Calculated properties

With HSE06 hybrid DFT, we obtain for a Si atom (bonded to 4 O at 1.61 to 1.63 Å; 3.7 Å into the amorphous SiO2 from the interface) in a stack of SiO2 on GaN(1-100) (remark: one small model of the interface) a Si IAO charge (ground state) of 1.85 e.

With DFT (PBEsol), we obtain for Be/Ta co-substituted rutile TiO₂ (1 Be and 2 Ta per 8 f.u., each replacing one Ti) (lowest-energy configuration found, relaxed to zero stress, space group Cm) (remark: not checked against measurements; the rutile cell is partly reconstructed) a lowest optical phonon frequency ω(Γ) for the 24-atom cell with no LO-TO correction of 48 cm-1 and a frequency of the hardest optical Γ mode in the 24-atom cell with no LO-TO correction of 883 cm-1.

Calculations on the reaction TiF3* → TiF2* + F* on Al-terminated Al3Ti(110) with RPBE//rev-vdW-DF2 yield a forward activation barrier from the adsorbed reactant of 0.58 eV.

Calculations on wurtzite GaN doped with 16.7% Lu on the cation sites ((0001) film, -2% epitaxial strain, one Ga₄₀Lu₈N₄₈ SQS supercell) with r2SCAN+rVV10 (remark: not checked against measurements) yield an ε⊥^S (static, E ⊥ c) of 9.68 and an εzz (static, z ∥ c) at constant strain of 11.11.